First-principles data

We ran r²SCAN on ordered Ti₂Se₂.₅S₀.₅ (C2/m) and found that its interband ε_2 at 0.5 eV is 8.7, its interband ε_2 at 0.75 eV is 14, its interband ε_2 at 1 eV is 33, its interband ε_2 at 1.25 eV is 34, its interband ε_2 at 1.5 eV is 22 and its interband ε_2 at 2 eV is 13. We ran r2SCAN+rVV10 on PuMnBa₃S₆ (R3̄c) and found that its average Bader volume of Ba is 26.0 Å3, its average Bader volume of Mn is 10.9 Å3, its average Bader volume of Pu is 20.6 Å3 and its average Bader volume of S is 29.0 Å3. We ran r2SCAN+rVV10 shifted to the HSE06 gap on HfSc₃K₃Se₈ (R3̄m) and found that its calculated onset energy in excess of the band gap E_g is 0.77 eV, its E_onset (direct absorption, α = 10/μm) is 2.84 eV, its direct absorption coefficient at 589 nm is 0.12 per μm and its theoretical maximum power conversion efficiency of a 0.5 μm thick solar cell from direct absorption is 11.4 %. We ran HSE on Nb₂Te₂S (P2₁/m) and found that its calculated electronic band gap is 0.0 eV.